DFT results

| formula | symmetry | case | theory | remark | result |
|---|---|---|---|---|---|
| rutile tin dioxide | P4_2/mnm | substitutional Mg impurity at the Sn site (MgSn), charge 0, spin 1, about C2v symmetry | HSE06 | - | total spin population on the Mg atoms -0.01 electrons; total spin population on the O atoms 2.04 electrons; total spin population on the Sn atoms -0.03 electrons |
| β-Si3N4 | P63/m | Mg on Si's site, charge -1, spin 1/2, about Cs symmetry | HSE06 | - | total spin population on the Mg atoms 0.00 electrons; total spin population on the N atoms 0.99 electrons; total spin population on the Si atoms 0.01 electrons |
| MgO | Fm-3m | P on O's site, charge 0, spin 1/2, about D3d symmetry | PBEsol on HSE06 geometries | - | total spin population on the Mg atoms 0.15 electrons; total spin population on the O atoms 0.31 electrons; total spin population on the P atoms 0.54 electrons |
| monoclinic zirconium dioxide | P2_1/c | substitutional Mg impurity at the Zr site (MgZr), charge -1, spin 1/2, about C1 symmetry | DD-PBE0 on HSE06 geometries | this charge is never the stable one | total spin population on the Mg atoms 0.00 electrons; total spin population on the O atoms 1.03 electrons; total spin population on the Zr atoms -0.03 electrons |
| α-quartz silica | - | Mg–vacancy complex (MgSi–VO), charge -1, spin 1/2, about C1 symmetry | HSE06 | - | total spin population on the Mg atoms 0.08 electrons; total spin population on the O atoms 0.25 electrons; total spin population on the Si atoms 0.67 electrons |
| zinc oxide (ZnO) | - | Mg–vacancy complex (MgZn–VZn), charge -1, spin 1/2, about Cs symmetry | r2SCAN on HSE06 geometries | - | total spin population on the Mg atoms 0.00 electrons; total spin population on the O atoms 0.91 electrons; total spin population on the Zn atoms 0.09 electrons |
| tetragonal SrTiO3 | I4/mcm | Mg on Ti's site, charge -1, spin 1/2, about C1 symmetry | DD-PBE0 on HSE06 geometries | this charge is never the stable one; some of the distortion may be the host's own | total spin population on the Mg atoms 0.00 electrons; total spin population on the O atoms 1.06 electrons; total spin population on the Sr atoms -0.01 electrons; total spin population on the Ti atoms -0.06 electrons |